First-principles data

Crystal  Space group  Functional  Lowest optical phonon at the zone centre (negative if imaginary) [cm⁻¹]
w-InN  -  GFN1-xTB (tight binding)  67.90
SrMoFeP2  I-4m2  PET-OMat-S (machine-learned potential)  98.14